{"formula": "Hf₂Zr₂NbN₅", "sg": "No. 107", "xc": "DFT (PBEsol)", "ΔHf [eV atom⁻¹]": -1.76}
{"formula": "RbCaBrI₂(010) surface", "sg": "No. 11", "case": "9.2 Å film", "xc": "HSE06 hybrid DFT", "E_vac − E_VBM [eV]": 6.50}
{"formula": "V-phase Sc₂AlSi₂(100) surface", "case": "13.1 Å film", "xc": "SevenNet-0 (machine-learned potential)", "γ_surf [J m-2]": 1.35}
{"formula": "Mg₂Pt₃Pd₈(010) surface", "sg": "No. 2", "case": "11.8 Å film", "xc": "rev-vdW-DF2", "N(E) within ~0.2 eV of EF [states/eV per atom]": 1.306}